Simulation summary

diamond-cubic Ge, boron at an interstitial site ($\mathrm{B_{i}}$), defect charge +1, concentration 1e20 cm⁻³, carrier-phonon scattering not included
functional: r2SCAN + T-matrix and Boltzmann transport
remark: this method missed its lab check on dopants that give free carriers
lattice thermal conductivity at 300 K (with only the defect's force-constant change, as if it had no mass): 41.5 W/(m K)

CH$_{2}$C(CH)O(ads) on Ir(111)
functional: rev-vdW-DF2
remark: this method missed its lab check
formation energy (against CH4(g), H2O(g) and H2(g)): 3.21 eV

gas-phase EI fragmentation CF$_{3}$OCF=CF$_{2}$ + e⁻ → [CF$_{2}$OCFCF$_{2}$]⁺ + F + 2e⁻, parent molecule: perfluoro(methyl vinyl ether)
functional: B2GP-PLYP-D3(BJ)//ωB97X-D3(BJ)
remark: this method's mean absolute error is over its lab check's limit
thermochemical threshold energy at 0 K: 13.35 eV

CaF$_{2}$(111) surface, reaction Ca* + 2 F* + 2 NH3(g) → Ca vacancy + CaF2(NH3)2(g) at a top Ca atom (originally bonded to 7 F), 1.52 nm² surface cell
functional: rev-vdW-DF2//r2SCAN+rVV10
remark: not checked against measurements
overall reaction energy per atom removed: 4.18 eV